Simulation summary

We ran DFT (PBEsol) on the point defect Hfᵢ× in BaHf₄S₈ [R3̄m] (26-atom simulation cell) (remark: doubtful: this method may have relaxed the cell to another structure than the given one) and found that its density of states within about 0.4 eV of the Fermi energy is 0.383 states/eV per atom.
When BaPb₂PdO₄ [I4/mmm] is calculated with DFT (r2SCAN), the crystallographic density D_x is 8.923 g/cc, the average nearest-neighbor distance ⟨d_NN⟩ is 2.266 angstrom, the a-axis lattice constant is 6.349 angstrom, the c lattice constant is 6.668 angstrom, the average distance d_avg from Ba to the 4 nearest atoms is 2.483 angstrom and the average distance d_avg from Pb to the 4 nearest atoms is 2.806 angstrom.